A neutral Li interstitial in Ba4Ti2PtO10 (space group Cmce) (34-atom cell, from the pure elements) was studied in r2SCAN+rVV10 (remark: doubtful: it includes the strain energy of another functional's geometry), where its energy of formation equals -0.14 eV. A neutral Sc-on-Cr antisite in ScCrO3 (space group R3c) (40-atom cell, from the pure elements) was studied in DFT (PBE), where its energy of formation equals -3.62 eV. A neutral Ge vacancy defect (Vac_Ge) in GeSi3C3Sn (space group P3m1, #156) (pure-element reservoirs, 32-atom supercell) was studied in DFT (PBE) (remark: doubtful: it includes the strain energy of another functional's geometry), where its energy of formation equals -2.17 eV. Within DFT (PBE), a neutral Sb vacancy (6-fold site) in a sheet of Sb2STe2 (35-atom cell, from the pure elements) (remark: doubtful: it includes the strain energy of another functional's geometry) is found to have an energy of formation of 1.40 eV. Within DFT (PBEsol), a neutral Al-on-In antisite defect (Al_In) in AlGa2InO6 (space group R3, #146) (pure-element reservoirs, 40-atom supercell) is found to have an energy of formation of -3.37 eV. Within PET-OMat-S (machine-learned potential), a neutral C interstitial (C_i) in CrAgTe2 (space group R3m, #160) (pure-element reservoirs, 28-atom supercell) is found to have an energy of formation of 2.90 eV. A neutral Sb vacancy in InAlSbBi (space group R3m) (28-atom cell, from the pure elements) was studied in DFT (PBE) (remark: doubtful), where its energy of formation equals 2.15 eV. Within LAK, a neutral Ge vacancy defect (Vac_Ge) (next to 4 Ge) in SnGe4C (space group P3m1, #156) (pure-element reservoirs, 24-atom supercell) (remark: doubtful: it includes the strain energy of another functional's geometry) is found to have an energy of formation of 0.48 eV. A neutral N interstitial (N_i) in AgMo3 (space group P2/m, #10) (Mo-rich environment, 24 atoms per supercell) was studied in DFT-LDA (remark: doubtful: it includes the strain energy of another functional's geometry), where its energy of formation equals -1.54 eV. Within DFT (PBEsol), a neutral Al vacancy defect (Vac_Al) (site 1 of 2) in Al3InNAs3 (space group Cm, #8) (pure-element reservoirs, 32-atom supercell) is found to have an energy of formation of 3.69 eV. A neutral H interstitial (H_i) in Al3GaIn2N6 (space group P3m1, #156) (pure-element reservoirs, 36-atom supercell) was studied in r2SCAN meta-GGA (remark: doubtful: it includes the strain energy of another functional's geometry), where its energy of formation equals 1.72 eV. Within rSCAN, a neutral Sb vacancy defect (Vac_Sb) (site 2 of 2) in Ga2Al2AsPSb2 (space group Pm, #6) (pure-element reservoirs, 32-atom supercell) (remark: doubtful: it includes the strain energy of another functional's geometry) is found to have an energy of formation of 2.84 eV. Within WC, a neutral Sn-on-Ti antisite defect (Sn_Ti) in SnTiBa2O6 (space group Amm2, #38) (pure-element reservoirs, 40-atom supercell) (remark: doubtful: it includes the strain energy of another functional's geometry) is found to have an energy of formation of 5.36 eV. A neutral O vacancy in CsOs2O6 (space group I41/amd) (36-atom cell, from the pure elements) was studied in MACE-MPA-0 (machine-learned potential), where its energy of formation equals 3.19 eV. A neutral Ga-on-Y antisite defect (Ga_Y) in Ga2Y (space group P6/mmm, #191) (Ga-rich environment, 24 atoms per supercell) was studied in DFT (PBE), where its energy of formation equals 1.31 eV. A neutral Sn vacancy defect (Vac_Sn) in SnZnTi2 (space group Pmmm, #47) (pure-element reservoirs, 32-atom supercell) was studied in DFT (PBEsol), where its energy of formation equals 2.28 eV. Within DFT (PBEsol), a neutral Zr vacancy defect (Vac_Zr) in ZrHf3C2N2 (space group I4/mmm, #139) (pure-element reservoirs, 32-atom supercell) is found to have an energy of formation of 5.17 eV. A neutral Nb vacancy defect (Vac_Nb) in sulvanite NbCu3S4 (pure-element reservoirs, 32-atom supercell) was studied in r2SCAN meta-GGA, where its energy of formation equals 6.22 eV. A neutral H interstitial (H_i) in zincblende GaN (Ga-rich environment, 32 atoms per supercell) was studied in DFT (PBE), where its energy of formation equals 2.75 eV. A neutral Ge-on-Si antisite defect (Ge_Si) in Ir4SiGe3 (space group R3, #146) (pure-element reservoirs, 32-atom supercell) was studied in PET-MAD-S 1.6 (machine-learned potential), where its energy of formation equals 0.76 eV. Within PET-OMat-S+D3(BJ) (machine-learned potential), the neutral Zr self-interstitial (Zr_i) in ZrO2 (space group Pbcn, #60) (Zr-rich environment, 24 atoms per supercell) is found to have an energy of formation of 3.36 eV. A neutral H interstitial (H_i) in Mo3B2 (space group P4/mbm, #127) (B-rich environment, 30 atoms per supercell) was studied in optB86b-vdW (remark: doubtful: it includes the strain energy of another functional's geometry), where its energy of formation equals 0.94 eV. Within r2SCAN meta-GGA, a neutral Te vacancy in Pb2TeS (space group R-3m) (28-atom cell, from the pure elements) is found to have an energy of formation of 2.42 eV. A neutral Ga vacancy (next to 4 P) in In2Ga2P3As (space group R3m) (32-atom cell, from the pure elements) was studied in DFT (PBEsol), where its energy of formation equals 3.70 eV. A neutral N vacancy defect (Vac_N) in TiN (Ti-rich environment, 32 atoms per supercell) was studied in revPBE (remark: doubtful: it includes the strain energy of another functional's geometry), where its energy of formation equals -0.83 eV. Within PBEsol+D3, a neutral Sn-on-Si antisite defect (Sn_Si) in SnSiO4 (space group P-42_1m, #113) (pure-element reservoirs, 24-atom supercell) (remark: doubtful: it includes the strain energy of another functional's geometry) is found to have an energy of formation of 3.23 eV. The neutral O self-interstitial (O_i) in Zn2Sn3MgO6 (space group Pm, #6) (pure-element reservoirs, 24-atom supercell) was studied in PBE+D3(BJ), where its energy of formation equals -2.99 eV. A neutral Au vacancy in PdAu2 (space group I4/mmm) (27-atom cell, Au-rich) was studied in DFT (PBE), where its energy of formation equals 1.02 eV. Within DFT (PBE), a neutral O vacancy defect (Vac_O) in cubic SnBaO3 (pure-element reservoirs, 40-atom supercell) is found to have an energy of formation of 3.53 eV. A neutral Mo vacancy in TaMoSe4 (space group Cm) (36-atom cell, from the pure elements) was studied in DFT-LDA (remark: doubtful: it includes the strain energy of another functional's geometry), where its energy of formation equals 4.12 eV. A neutral Li interstitial (Li_i) in Hg2Cd4S3Se3 (space group P3m1, #156) (pure-element reservoirs, 36-atom supercell) was studied in SevenNet-l3i5+D3(BJ) (machine-learned potential), where its energy of formation equals -1.38 eV. Within DFT (PBE), a neutral As interstitial in InGaNAs (space group R3m) (28-atom cell, from the pure elements) is found to have an energy of formation of 2.62 eV.